Calculated properties

## diamond-cubic Ge (Fd-3m), C on Ge's site next to interstitial F, at the measured lattice, charge -1, C2v symmetry, local vibrational mode: the highest of 3
r²SCAN results
remark: the cell may be too small
harmonic wavenumber: 555 cm-1
harmonic wavenumber (64-site cell, one k-point): 558 cm-1
harmonic wavenumber (¹³C in place of ¹²C at the defect's C): 535 cm-1

## zinc blende AlN with Mg on 37.5% of the cation sites and W on 12.5% of the cation sites, stress-free, one quasi-random Al24Mg18W6N48 cell
r²SCAN+rVV10 results
volume per cation site: 23.40 Å³